Task: estimate the DFT-HSE06 result for Ge2Si (C2).
Answer: minimum pair distance r_min (H atoms omitted) 2.377 Å

Task: estimate the DFT-HSE06 result for ordered Ge₀.₄Si₀.₆ (C2/c, monoclinic).
Answer: minimum pair distance r_min (H atoms omitted) 2.350 Å